crystal  symmetry  case  theory  remark  result
CsRbPtCl4Br2  I-4m2, tetragonal  -  DFT-r2SCAN  -  shear modulus (Hill average) 7.51 GPa; Young's modulus (Hill average) 18.90 GPa; elastic constant C11 24.04 GPa; elastic constant C12 6.36 GPa; elastic constant C13 9.59 GPa
BeAg2TiTe4  Ama2, orthorhombic  -  PET-MAD-S 1.6 (machine-learned potential)  -  shear modulus (Hill average) 11.40 GPa; Young's modulus (Hill average) 31.62 GPa; Poisson's ratio (Hill average) 0.387; longitudinal speed of sound in a polycrystal 3.326 km/s; transverse speed of sound in a polycrystal 1.429 km/s; elastic Debye temperature 156.3 K
Pt2GaSi  P2_1/m, monoclinic  -  MACE-MPA-0 (machine-learned potential)  -  shear modulus (Hill average) 58.55 GPa; Young's modulus (Hill average) 155.2 GPa; Poisson's ratio (Hill average) 0.326; longitudinal speed of sound in a polycrystal 4.206 km/s; transverse speed of sound in a polycrystal 2.139 km/s; elastic Debye temperature 284.2 K
IrNiCu3Al5  P4mm, tetragonal  -  DFT-PBEsol  doubtful  shear modulus (Hill average) 52.92 GPa; Young's modulus (Hill average) 142.9 GPa; elastic constant C11 189.8 GPa; elastic constant C13 150.4 GPa; elastic constant C33 174.7 GPa; Poisson's ratio (Hill average) 0.350
Ge8Si7C  R3m, rhombohedral  -  PET-OMat-S (machine-learned potential)  -  shear modulus (Hill average) 52.05 GPa; Young's modulus (Hill average) 126.8 GPa; elastic constant C11 146.6 GPa; elastic constant C12 41.83 GPa; elastic constant C13 32.28 GPa; elastic constant C33 169.2 GPa
Ti2GaAl3  R-3m, rhombohedral  using the Hf2GaAl3 cell parameters  PET-MAD-S 1.6 (machine-learned potential)  -  shear modulus (Hill average) 66.50 GPa; Young's modulus (Hill average) 155.0 GPa; elastic constant C11 171.2 GPa; elastic constant C12 30.96 GPa; elastic constant C13 33.64 GPa; elastic constant C33 157.0 GPa
Y2Zn2Cd  P4/mbm, tetragonal  using the Y2Zn2In cell parameters  DFT-r2SCAN  -  shear modulus (Hill average) 37.84 GPa; Young's modulus (Hill average) 95.24 GPa; elastic constant C11 114.3 GPa; elastic constant C12 35.70 GPa; elastic constant C13 49.32 GPa; elastic constant C33 94.29 GPa
Mg5Sc3  I4/mmm  -  MACE-MPA-0 (machine-learned potential)  -  shear modulus (Hill average) 26.02 GPa; Young's modulus (Hill average) 66.09 GPa; elastic constant C11 95.44 GPa; elastic constant C12 9.04 GPa; elastic constant C13 41.38 GPa; elastic constant C33 57.04 GPa